HfS₃ [P2₁/m] was studied in PBE0@PBE, where its calculated energy gap equals 2.72 eV. In the lab, it shows an optical gap of 2.8 eV (ZrSe3 type, optical absorption).
The (112̄0) surface of InGaN₂ [P3m1] (5.0 Å film) was studied in HSE06@PBE, where its CBM depth below vacuum equals 4.50 eV.
Within WC, N on the O site (N_O) in BiGaO₃ [R3c] (16.7% N) is found to have a calculated largest gap near E_F of 1.993 eV and a calculated energy separation between the highest filled and lowest empty states of 0.037 eV.
Within GGA-PBEsol, TiVSi4 [P21/m] is found to have a formation energy from the elements of -0.52 eV per atom.
Within GGA-PBEsol, KLiTa₂O₆ [R3] is found to have an electron band mass of 0.89 m_0.
The (001) surface of Ni₂GeSi [P2₁/m] (5.7 Å film) was studied in GGA-PBE, where its E_vac − E_F equals 4.15 eV.
Within PBE+D3(BJ), CdHgS₂ [P4̄m2] is found to have a calculated largest gap near E_F of 0.265 eV and a calculated energy separation between the highest filled and lowest empty states of 0.265 eV.
The (010) surface of CdZnO₂ [Pmn2₁] (6.1 Å film) was studied in GGA-PBE, where its ionisation energy equals 5.66 eV.
The (100) surface of KAlF4 [I-4m2] (7.3 Å film) was studied in GGA-PBE, where its ionisation energy equals 9.07 eV.
The (112̄0) surface of GaAlSb₂ [R3m] (4.4 Å film) was studied in r²SCAN (remark: doubtful: it includes the strain energy of another functional's geometry), where its E_surf equals 0.50 J/m2.
Within GGA-PBEsol, TiSiC₂ [R3m] (remark: without LO-TO splitting) is found to have a highest phonon wavenumber at q = 0 (without LO–TO splitting) of 753 cm⁻¹.
The (010) surface of mohite (Cu₂SnS₃) (11.4 Å film) was studied in GGA-PBEsol, where its CBM depth below vacuum equals 4.85 eV.
C on the N site (C_N) (site 2 of 8) in TiGe₃Si₂N₈ [Pm] (1 in 24) was studied in r²SCAN, where its net magnetic moment of the simulation cell (spin only) equals 1 μ_B and its maximum atom-resolved spin moment equals 0.375 μ_B.
The (100) surface of InGaP₂ [Pmn2₁] (8.0 Å film) was studied in HSE06@PBE, where its calculated smallest direct gap equals 2.039 eV. Experiment gives bulk Ga0.5In0.5P (alloy, F-43m) a band gap of 1.98 eV.
Within PBE+D3(BJ), a neutral Li interstitial defect (Liᵢ) in HfNbS₄ [P3̄m1] (24-atom cell) is found to have a density of states N(E) averaged over approximately E_F ± 0.4 eV of 0.373 states/eV per atom.
The (112̄0) surface of Li₄CdP₂ [R3̄m] (4.4 Å film) was studied in HSE06@PBE, where its ionisation energy equals 4.29 eV.
Within HSE06@PBE, a sheet of ZnSnBr6 [R3] (3 layers) is found to have a calculated smallest direct gap of 2.990 eV.
Within GGA-PBE, Y₄As₂S₃ [P6̄m2] is found to have a V/N of 25.5 Å3/atom.
Li₂Zn₂AsP [P4̄m2] was studied in GGA-PBE, where its Debye temperature derived from elastic moduli equals 424.8 K.
The (100) surface of tetragonal HfO₂ (3.6 Å film) was studied in HSE06@PBE, where its ionisation energy equals 7.25 eV.
P substituting for O (site 6 of 6) in HfZr3O8 [Pmm2] (1 in 16) was studied in SCAN, where its net magnetic moment of the simulation cell (spin only) equals 1 μ_B and its maximum atom-resolved spin moment equals 0.309 μ_B.
The (001) surface of PdNiGe [P4/nmm] (18.9 Å film) was studied in WC, where its density of states N(E) averaged over approximately E_F ± 0.2 eV equals 0.186 states/eV per atom.
Within GGA-PBE, 1T-HfS₂ [P3̄m1] is found to have a hole effective mass (harmonic mean over directions) of 0.678 m_0.
Within SevenNet-0+D3(BJ) (machine-learned potential), Bi₂ScSbSe₂Te₄ [Pm] is found to have a V/N of 30.0 Å3/atom.
Within GGA-PBE, a neutral Ti vacancy in Ti2NbTa2C5 [C2/m] (30-atom cell) is found to have an average outward displacement of the defect's nearest neighbors of 0.064 Å and a maximum host-atom displacement Δr_max of 0.096 Å.
A (101̄0) surface slab of Sc₂In (about 9 Å thick, with Hf for the outermost Sc) was studied in HSE, where its calculated energy gap equals 0.00 eV.
Tl₈SeS₄Te₃ [Cmm2] was studied in GGA-PBEsol, where its a-axis length equals 6.973 Å, its lattice parameter b equals 11.45 Å and its cell parameter along the c axis equals 11.26 Å.
Within PET-OMat-S (machine-learned potential), a neutral P-on-Al antisite in InGaAlP3 [P3m1] (24-atom cell, from the pure elements) is found to have a formation energy of 2.64 eV.
Within GGA-PBEsol, Sb substituting for Ge in a sheet of GeTiO3 (25% Sb) (remark: doubtful) is found to have a mean distance between the dopant and its 3 nearest neighbours of 1.977 Å.
Within SevenNet-0 (machine-learned potential), Be₄Si₃GeAs₄P₄ [Cm] is found to have a V/N of 18.2 Å3/atom.
Within GGA-PBEsol, the (112̄0) surface of InGaSb₂ [P3m1] (6.7 Å film) is found to have a mean distance to the closest neighbouring atom of 2.683 Å, a height difference between the highest and lowest nuclei in the film of 5.096 Å and a smallest interatomic separation of 2.620 Å.
Within PBE+D3(BJ), a free-standing 2D crystal of HfZrS₃Se [Cm] (1 layer) is found to have a mean distance to the closest neighbouring atom of 2.567 Å, a vertical height h between the lowest and highest atoms of 3.083 Å, an a-axis length of 3.661 Å and a lattice parameter b of 6.328 Å.